r2SCAN+rVV10 gives 1L-Ga2Se3 (α-In2Se3 type) (relaxed from an initially polar configuration at a biaxial strain of +2%, lower cations in fourfold and upper cations in sixfold coordination) (remark: not checked against measurements; another form is lower than the polar one) a d_min(Ga–Se) for Ga with CN = 4 of 2.33 angstrom, a max. Ga-Se distance (Ga CN = 4) of 2.48 angstrom, a d_min(Ga–Se) for Ga with CN = 6 of 2.53 angstrom and a max. Ga-Se distance (Ga CN = 6) of 2.73 angstrom.